Q: What does PET-MAD-S 1.6 (machine-learned potential) give for rhombohedral ScAlGa2N4 (space group #160) ((0001) plane strained biaxially by +1.6%, remaining dimensions unchanged)?
A: The elastic strain energy is 9.187 meV per atom and the average of the two in-plane principal stresses (tension taken as positive) is 9.364 GPa.

Q: What does PBE give for tetragonal ordered Ge0.9Si0.1 (space group #119)?
A: The atomic volume is 24 Å3/atom.

Q: What does revTPSS give for orthorhombic NbW3 (space group #65) ((001)-plane biaxial strain: +3%)?
A: The electronic DOS in a window of about ±0.2 eV centered on the Fermi energy is 0.422 states/eV per atom.

Q: What does r²SCAN+D4 give for orthorhombic B2NP (space group #38) (under 2 GPa) (remark: doubtful)?
A: The hole effective mass m_h* harmonically averaged over directions is 0.448 m_e.

Task: estimate the PBEsol result for rhombohedral ordered Ca0.5Sr0.5F2 (space group #166).
Answer: formation enthalpy -4.0 eV/atom

Task: estimate the PBEsol result for rhombohedral ordered AlAs0.5P0.5 (space group #160).
Answer: bulk modulus 79 GPa

Q: What does PBEsol give for trigonal LaLuO3 (space group #156) (uniaxially strained by +1.5% along [11-20])?
A: The average lateral strain is -0.642 %.

Q: What does rev-vdW-DF2 give for orthorhombic Pb2AsTaO6 (space group #25)?
A: The atomic volume is 15 Å3/atom.